Calculated properties

At the PBEsol level, monoclinic CGeSiSn (Cm) shows an electronic density of states near the Fermi level (within about 0.4 eV) of 0.135 states/eV per atom.

At the optB88-vdW level, collapsed tetragonal As2CaFe2 shows an electronic density of states near the Fermi level (within about 0.2 eV) of 0.485 states/eV per atom.

At the PBE level, a (0 1 0) slab of brookite O2Ti (Pbca) (d_slab = 4.6 Å) shows a mean nearest-neighbor separation of 1.831 Å, a film thickness (nucleus to nucleus) of 3.979 Å and a min. internuclear distance of 1.816 Å.

At the PBE level, the (110) surface of B2 RuAl (Pm-3m) (8.4 Å film) (remark: doubtful: it includes the strain energy of another functional's geometry) shows a surface energy per unit area of 2.21 J m-2.

At the PBEsol level, monoclinic Cu5Zn2 (C2/m) shows a cell volume per atom of 11.9 Å3/atom.

At the PBE level, a neutral vacant Nb site (site 2 of 2) in monoclinic LaNb2O8Y (C2) (24 atoms per supercell, pure elements as reference) shows a defect formation enthalpy ΔH_f of 16.67 eV.

At the rev-vdW-DF2 level, a two-dimensional (2D) nanosheet of rhombohedral B2O3 (R-3c) (2 ML) shows an ionisation energy of 7.32 eV.

According to PBEsol, cubic CGe3Si4 (P-43m) has a ρ_calc of 3.964 g/cm3, a mean nearest-neighbor separation of 2.142 Å, an a-axis length of 5.234 Å, a mean C–neighbor distance (4 nearest neighbors) of 2.009 Å and a mean Ge–neighbor distance (4 nearest neighbors) of 2.364 Å.

According to PBE, a neutral vacant Al site in trigonal AlN3Sc2 (P-3m1) (periodic cell with 48 atoms) has an average nearest-neighbor outward relaxation at the defect site of 0.117 Å and a maximum host-atom displacement of 0.121 Å.

At the PBE level, a (1 0 0) slab of tetragonal AsKMg (P4/nmm) (d_slab = 4.6 Å) shows a mean nearest-neighbor separation of 2.812 Å, a film thickness (nucleus to nucleus) of 3.577 Å and a min. internuclear distance of 2.595 Å.

At the r2SCAN level, monoclinic Al2AsGaIn2Sb4 (C2) shows a mean Ga–neighbor distance (4 nearest neighbors) of 2.625 Å and a mean In–neighbor distance (4 nearest neighbors) of 2.787 Å.

According to SevenNet-l3i5+D3(BJ) (machine-learned potential), a two-dimensional (2D) nanosheet of monoclinic PtS2Se2Sn (Pm) (2 ML) has an energy of cleavage of 0.48 J m-2.